{"compound": "ordered Ti0.5Hf0.5O2", "space_group": "I41/a, no. 88", "system": "fixed TiGeO4 cell", "method": "DFT-r2SCAN", "lowest optical phonon frequency at Γ (imaginary shown as negative) [cm^-1]": 65.41}
{"compound": "Zr2Ga", "space_group": "I4/mcm, no. 140", "method": "DFT-HSE06", "lowest optical phonon frequency at Γ (imaginary shown as negative) [cm^-1]": 89.39}
{"compound": "W2B3", "space_group": "Imm2, no. 44", "method": "HSE12s", "lowest optical phonon frequency at Γ (imaginary shown as negative) [cm^-1]": 151.3}
{"compound": "RbKZnSn", "space_group": "P21/m, no. 11", "system": "(001) plane strained biaxially by +2.4%", "method": "DFT-HSE06", "lowest optical phonon frequency at Γ (imaginary shown as negative) [cm^-1]": 40.81}
{"compound": "TiTaB2", "space_group": "Amm2, no. 38", "method": "DFT-PBEsol", "lowest optical phonon frequency at Γ (imaginary shown as negative) [cm^-1]": 256.0, "electron-phonon coupling constant λ": 0.283, "electron mean free path (EMFP) at room temperature [nm]": 9.955}
{"compound": "TiMo2", "space_group": "Cmmm, no. 65", "system": "fixed TiNb2 cell", "method": "DFT-HSE06", "lowest optical phonon frequency at Γ (imaginary shown as negative) [cm^-1]": 103.3}
{"compound": "hexagonal CdTe", "method": "DFT-PBEsol", "lowest optical phonon frequency at Γ (imaginary shown as negative) [cm^-1]": 27.03}
{"compound": "LaPdAg2", "space_group": "R3m, no. 160", "method": "SevenNet-l3i5 (machine-learned potential)", "lowest optical phonon frequency at Γ (imaginary shown as negative) [cm^-1]": 38.54}
{"compound": "Sr2Sb2O7", "space_group": "Imma", "system": "-0.8% biaxial strain in the (001) plane", "method": "DFT-PBEsol", "lowest optical phonon frequency at Γ (imaginary shown as negative) [cm^-1]": 55.79, "⟨ε∞⟩": 4.087, "mean long-wavelength refractive index": 2.022}
{"compound": "PbCl4", "space_group": "C2/c, no. 15", "method": "LDA+SOC", "lowest optical phonon frequency at Γ (imaginary shown as negative) [cm^-1]": 30.20}
{"compound": "Be2Zn3S4Te", "space_group": "R3m, no. 160", "method": "DFT-r2SCAN", "lowest optical phonon frequency at Γ (imaginary shown as negative) [cm^-1]": 49.75, "directionally averaged lattice thermal conductivity κL at room temperature [W/m·K]": 16.51, "κL perpendicular to c at room temperature [W/m·K]": 18.33, "direction-averaged lattice contribution to the thermal conductivity at room temperature with every element isotopically pure [W/m·K]": 17.94}
{"compound": "CeSnO4", "space_group": "P4/mmm, no. 123", "method": "DFT-HSE06", "lowest optical phonon frequency at Γ (imaginary shown as negative) [cm^-1]": -257.4}
{"compound": "SrPtGa3", "space_group": "I4mm", "system": "at 5 GPa", "method": "DFT-PBEsol", "lowest optical phonon frequency at Γ (imaginary shown as negative) [cm^-1]": 76.99}
{"compound": "ordered In0.2Ga0.4Al0.4Sb", "space_group": "R3m, no. 160", "method": "DFT-r2SCAN", "lowest optical phonon frequency at Γ (imaginary shown as negative) [cm^-1]": 31.03, "directionally averaged lattice thermal conductivity κL at room temperature [W/m·K]": 17.05, "κL perpendicular to c at room temperature [W/m·K]": 19.96, "lattice thermal conductivity in the c direction at room temperature [W/m·K]": 11.21, "direction-averaged lattice contribution to the thermal conductivity at room temperature with every element isotopically pure [W/m·K]": 17.32}
{"compound": "GaO", "space_group": "Imm2", "system": "+0.5% uniaxial strain along [010]", "method": "DFT-PBEsol", "lowest optical phonon frequency at Γ (imaginary shown as negative) [cm^-1]": 134.6, "⟨ε∞⟩": 4.576, "mean long-wavelength refractive index": 2.139}
{"compound": "LiCo2GaSe4", "space_group": "I-42m", "method": "DFT-PBEsol", "lowest optical phonon frequency at Γ (imaginary shown as negative) [cm^-1]": 78.87}